[r2SCAN] Co2ZnIn5 in Pnnm, #58: density = 8.00 g/cm³, energy above competing phases = 15 meV/atom, cohesive energy = 2.89 eV/atom, states at Fermi level = 0.10 per eV per atom
[r2SCANh] AuCN in P6mm: theoretical least direct gap = 2.58 eV, theoretical band gap with spin-orbit coupling = 2.03 eV, density = 6.99 g/cm³, energy above competing phases = 362 meV/atom; vs experimental value: density = 7.14 g/cm³ (hexagonal)
[r2SCAN] La2Pd3Cd14 in R-3m, #166: volume = 21.4 Å³/atom
[PBE] BaCaGe in Pnma, #62: volume = 33.8 Å³/atom